Calculated properties

Calculations on Hf3Zr3Rh4Cu2 [I4/mmm] with hybrid DFT (HSE06) yield a density of states within about 0.4 eV of the Fermi level of 0.584 states/eV per atom and a highest zone-centre vibration of the computed cell of 194.0 cm⁻¹.